Computed values

crystal	symmetry	functional	remark	result
ScGa2	P6/mmm	HSE12s	-	lowest optical phonon at the zone centre (negative if imaginary) 52.37 cm⁻¹
ScCuMnGe2	I-4m2	PBEsol	-	density of states within about 0.2 eV of the Fermi level 0.603 states/eV per atom; spin polarisation near the Fermi level -12.82 %; shear modulus (Hill average) 45.48 GPa; Young's modulus (Hill average) 120.2 GPa; elastic constant C11 149.1 GPa; elastic constant C12 84.30 GPa
Mo3N	P6322	PBEsol	-	phonon-limited resistivity at 300 K 48.1 μΩ cm
Cu10InSn	C2/m	PBEsol	doubtful: it relaxed to a cell whose proportions differ from the given one's by over 8%	energy of formation 0.02 eV/atom